Simulation summary

In2SSn [I-42d, no. 122], (1 0 2) slab
functional: r2SCAN+rVV10
surface energy: 0.57 J/m²

AlBiO6Te [P312, no. 149]
functional: AFQMC on cohesion (against r2SCAN)
correction by AFQMC to the cohesive energy: -0.02 eV per atom